Simulation summary

With rev-vdW-DF2, we obtain for CH3CHCHC* → CH2CHCHC* + H* on Rh(100) (remark: this method missed its lab check) an energy barrier for the surface reaction from the adsorbed initial state of 0.56 eV. With optB88-vdW//rev-vdW-DF2, we obtain for CHC(O)CC(CH)O(ads) → CHC(O)CCO(ads) + CH(ads) on Ir(100) (remark: the same calculation in rev-vdW-DF2 missed its lab check) an energy barrier for the surface reaction from the adsorbed initial state of 0.82 eV.